{"compound": "O at the Σ9 (114)[1-10] symmetric tilt grain boundary in bcc Mo", "system": "one solute atom per 0.84 nm²", "method": "GGA-PBEsol", "remark": "the same calculation in r2SCAN missed its lab check", "minimum segregation energy over all sites, relative to an interstitial site in bulk Mo (negative if bound) [eV]": -2.35}